Crystal & Case & Functional & Remark & R/R_Cu for a Cu reference with 2 nm liner at 10 nm trench width & R/R_Cu for a Cu reference with 2 nm liner at 20 nm trench width & R/R_Cu for a Cu reference with 2 nm liner at 50 nm trench width \\
\hline
a polycrystalline hcp Ru interconnect line with a 0.5 nm nonconducting liner & trench twice as deep as wide, 295 K, diffuse walls, grains as long as the conductor is wide & r²SCAN + a Boltzmann-Landauer line model & not checked against measurements; some of the line model's inputs missed their lab checks; the comparison may favor copper; the functionals differ widely on the bulk resistivity; the grain boundaries' resistance may not be converged & 0.968 & 1.73 & 2.62 \\
a polycrystalline θ-CuAl2 interconnect line with a 0.5 nm nonconducting liner & trench twice as deep as wide, 295 K, diffuse walls, grains as long as the conductor is wide & r²SCAN + a Boltzmann-Landauer line model & not checked against measurements; some of the line model's inputs missed their lab checks; the comparison may favor copper; the grain boundaries' resistance may not be converged & 1.15 & 1.89 & 2.54 \\
polycrystalline RhAl conductor line in the CsCl structure with a 0.5 nm nonconducting liner & 2:1 depth:width trench, 295 K, diffuse surface scattering, grain length = wire width & r²SCAN + a Boltzmann-Landauer line model & not checked against measurements; some of the line model's inputs missed their lab checks; the comparison may favor copper; the grain boundaries' resistance may not be converged & 3.44 & 4.83 & 4.78 \\
polycrystalline bcc W interconnect line with a 0.5 nm nonconducting liner & 2:1 depth:width trench, 295 K, diffuse surface scattering, grain length = wire width & r²SCAN + a Boltzmann-Landauer line model & not checked against measurements; some of the line model's inputs missed their lab checks; the comparison may favor copper & 1.52 & 2.34 & 2.81 \\